Simulation summary

We ran PBE on the PtSTe(11-20) surface in P3m1 (3.8 Å film) and found that its average nearest-neighbour interatomic distance is 2.334 Å, its z_max − z_min of the slab's atomic positions is 2.727 Å and its separation of the closest pair of atoms is 2.260 Å. We ran PBEsol on the titania-B(001) surface (12.5 Å film) and found that its average nearest-neighbour interatomic distance is 1.855 Å, its z_max − z_min of the slab's atomic positions is 10.89 Å and its separation of the closest pair of atoms is 1.779 Å. We ran PBEsol on the Al4Mg(010) surface in P-1 (9.4 Å film) and found that its average nearest-neighbour interatomic distance is 2.751 Å, its z_max − z_min of the slab's atomic positions is 8.300 Å and its separation of the closest pair of atoms is 2.709 Å. We ran PBEsol on the GaCuPtAs(11-20) surface in P3m1 (3.8 Å film) and found that its average nearest-neighbour interatomic distance is 2.454 Å, its z_max − z_min of the slab's atomic positions is 2.802 Å and its separation of the closest pair of atoms is 2.432 Å. We ran PBE on the TiHfGe2Si2(110) surface in F222 (4.4 Å film) and found that its average nearest-neighbour interatomic distance is 2.494 Å, its z_max − z_min of the slab's atomic positions is 2.994 Å and its separation of the closest pair of atoms is 2.455 Å. We ran PBEsol on a film with its surfaces parallel to the (100) planes of Ga3Ta (about 10 Å thick, with Al for the outermost Ga) and found that its average nearest-neighbour interatomic distance is 2.675 Å, its vertical distance between the top and bottom atoms is 7.764 Å and its substituent–host nearest-neighbor distance in the film is 2.686 Å. When the Ag4NaBr5(100) surface in C2/m (6.0 Å film) is calculated with PBE, the average nearest-neighbour interatomic distance is 2.653 Å, the z_max − z_min of the slab's atomic positions is 4.217 Å and the separation of the closest pair of atoms is 2.615 Å. When the lead(II) sulfite(010) surface in P2_1/m (8.0 Å film) is calculated with PBEsol, the average nearest-neighbour interatomic distance is 1.736 Å, the z_max − z_min of the slab's atomic positions is 7.591 Å and the separation of the closest pair of atoms is 1.519 Å. When the MoTaN2(10-10) surface in P-3m1 (5.0 Å film) is calculated with PBE, the average nearest-neighbour interatomic distance is 2.121 Å, the z_max − z_min of the slab's atomic positions is 3.771 Å and the separation of the closest pair of atoms is 2.104 Å. We ran rev-vdW-DF2 on a 2D sheet of CdSnSSe in R3m (1 layer) and found that its average nearest-neighbour interatomic distance is 2.615 Å, its vertical distance between the top and bottom atoms is 5.026 Å and its length of lattice vector a is 4.141 Å. When the PtRu3(100) surface in Imm2 (4.1 Å film) is calculated with PBEsol, the average nearest-neighbour interatomic distance is 2.469 Å, the z_max − z_min of the slab's atomic positions is 2.829 Å and the separation of the closest pair of atoms is 2.359 Å. We ran PBE on the MoW2Nb2(100) surface in C2/m (6.6 Å film) and found that its average nearest-neighbour interatomic distance is 2.639 Å, its z_max − z_min of the slab's atomic positions is 4.888 Å and its separation of the closest pair of atoms is 2.586 Å. We ran r2SCAN on the NiPtSi2(100) surface in Pmn2_1 (7.0 Å film) and found that its average nearest-neighbour interatomic distance is 2.301 Å, its z_max − z_min of the slab's atomic positions is 5.239 Å and its separation of the closest pair of atoms is 2.224 Å. When the iridium dioxide(001) surface in P4_2/mnm (7.9 Å film) is calculated with PBEsol, the average nearest-neighbour interatomic distance is 1.924 Å, the z_max − z_min of the slab's atomic positions is 6.343 Å and the separation of the closest pair of atoms is 1.891 Å. When the ordered Hf0.6Zr0.4N(010) surface in Immm (6.8 Å film) is calculated with r2SCAN, the average nearest-neighbour interatomic distance is 2.203 Å, the z_max − z_min of the slab's atomic positions is 4.775 Å and the separation of the closest pair of atoms is 2.126 Å. When the Al2Ga2P3Cl3(100) surface in C2 (10.2 Å film) is calculated with PBEsol, the average nearest-neighbour interatomic distance is 2.345 Å, the z_max − z_min of the slab's atomic positions is 8.926 Å and the separation of the closest pair of atoms is 2.274 Å.